We ran HSE06 on a Mn dopant on a Ti site (MnTi) in rutile TiO2 (No. 136) (net spin 4 μB at charge -1 and 5 μB at charge -2) (remark: the carrier changes its orbital on the way; depends on the cell's size; the host also self-traps holes; such barriers missed their lab check, and real ones can be far lower) and found that its Marcus capture barrier (hole capture at charge -2) is 0.25 eV. When an Ag dopant on a Sn site (AgSn) in rutile SnO2 (net spin 0 μB at charge +1 and 1 μB at charge 0) is calculated with DD-r2SCAN (remark: a lower electronic state was found; such barriers missed their lab check, and real ones can be far lower), the Marcus capture barrier (electron capture at charge +1) is 0.93 eV, the classical capture barrier from the configuration-coordinate curves (hole capture at charge 0) is 0.05 eV and the Marcus capture barrier (hole capture at charge 0) is 0.03 eV. We ran r2SCAN on Si on Ga's site next to a vacancy of In in InGaZnO4 (P2/m) (with its cations ordered, on the In site with 6 O neighbours at a mean 2.19 Å, net spin 2 μB at charge +2 and 1 μB at charge +1) (remark: the same atoms are lower as another defect; one vibration describes it poorly; from an extrapolated curve; such barriers missed their lab check, and real ones can be far lower) and found that its Marcus capture barrier (electron capture at charge +2) is 0.03 eV, its classical capture barrier from the configuration-coordinate curves (hole capture at charge +1) is 0.34 eV and its Marcus capture barrier (hole capture at charge +1) is 0.25 eV. We ran r2SCAN on the La-C pair (LaHf–CO) in m-HfO2 (on the O site with 3 Hf neighbours at a mean 2.08 Å, net spin 1 μB at charge +2 and 2 μB at charge +1, in a metastable form at charge +1) (remark: it has rearranged away from the named sites; one charge is never the lowest (negative U); a lower electronic state was found; the host also self-traps holes; such barriers missed their lab check, and real ones can be far lower) and found that its Marcus capture barrier (hole capture at charge +1) is 1.23 eV. We ran DD-r2SCAN on the vacancy-Mg pair (VGa–MgGa) in alpha-GaN (net spin 2 μB at charge +2 and 1 μB at charge +1) (remark: the same atoms are lower as another defect; such barriers missed their lab check, and real ones can be far lower) and found that its Marcus capture barrier (electron capture at charge +2) is 1.76 eV and its Marcus capture barrier (hole capture at charge +1) is 0.00 eV. When S on As's site next to a vacancy of As in zinc-blende GaAs (F-43m) (net spin 1 μB at charge +1 and 0 μB at charge 0) is calculated with HISS (remark: one charge is never the lowest (negative U); other motions may carry the capture; one vibration describes it poorly; from an extrapolated curve; such barriers missed their lab check, and real ones can be far lower), the Marcus capture barrier (electron capture at charge +1) is 0.15 eV. When the Se-Au pair (SeSi–AuSi) in diamond cubic Si (No. 227) (net spin 1 μB at charge 0 and 0 μB at charge -1) is calculated with DD-r2SCAN (remark: such barriers missed their lab check, and real ones can be far lower), the Marcus capture barrier (electron capture at charge 0) is 0.00 eV and the Marcus capture barrier (hole capture at charge -1) is 1.28 eV. We ran HSE06 on the Cl-As pair (ClC–AsSi) in 4H-SiC (on the hexagonal site of Si and the quasi-cubic site of C, net spin 0 μB at charge +2 and 1 μB at charge +1, in a metastable form at charge +1) (remark: other motions may carry the capture; the carrier moves to other atoms on the way, and a lower barrier may exist; such barriers missed their lab check, and real ones can be far lower) and found that its Marcus capture barrier (electron capture at charge +2) is 0.02 eV.